Computed values

1. CuNbS3 (space group Pnma): r2SCAN + SOC spin splitting ΔE$_{VB}$ 0.00 meV, k-linear spin-splitting coefficient of the valence band 0.00 eV Å, spin-splitting energy ΔE (CB) 0.00 meV, spin-splitting strength α in the conduction band 0.00 eV Å
2. ZrGeTeSe$_3$ (space group #36): r2SCAN + SOC spin splitting ΔE$_{VB}$ 20 meV, k-linear spin-splitting coefficient of the valence band 0.23 eV Å, spin-splitting energy ΔE (CB) 0.00 meV